First-principles data

Q: What does hybrid DFT (HSE06) give for ZrCo2P2 (I4/mmm)?
A: The density of states within about 0.2 eV of the Fermi energy is 0.233 states/eV per atom, the spin polarization near the Fermi level is -19.23 % and the highest spin magnetic moment among all atomic sites is 0.885 μ_B.